First-principles data

Within DFT (r2SCAN), interstitial Au in rutile MgF2 (P42/mnm) is found to have a shortest Au–F separation, defect charge +1 of 2.13 angstrom and a shortest Au–Mg separation, defect charge -1 of 2.47 angstrom.